harmonic transition-state theory on optB88-vdW//rev-vdW-DF2 run on (CH₃)₂NNH₂* → N(CH₃)₂* + NH₂* on PF₃-precovered Rh(111) (3.0 PF₃/nm²), 1.01 nm² cell (remark: the same calculation in rev-vdW-DF2 missed its lab check on clean surfaces' barriers; the layer rearranges into a higher form than its reference, and a lower one may exist; any barrier to entering the layer is left out; may be too fast, as any rise to the separated fragments isn't counted) finished: base-10 logarithm of the reaction probability per incident gas molecule at 300 °C, if not blocked by the layer = 0.0